Computed values

Within DFT-r2SCAN, YAgAl [P-6m2] is found to have a ρλ along the c-axis of 18.22 10⁻¹⁶ Ω m². V4Nb [R-3m] was studied in DFT-PBEsol, where its ρλ along the c-axis equals 4.668 10⁻¹⁶ Ω m², its ν (Hill average) equals 0.420, its polycrystalline longitudinal sound velocity equals 5.739 km/s, its speed of sound (shear waves, polycrystal) equals 2.125 km/s and its θD from the mean sound velocity equals 298.8 K. Within DFT-PBEsol, tetragonal AgAlBaGe2 [I-4m2] is found to have a ρλ along the c-axis of 32.55 10⁻¹⁶ Ω m². BaSrPtZn [R3m] was studied in DFT-r2SCAN, where its ρλ along the c-axis equals 31.84 10⁻¹⁶ Ω m².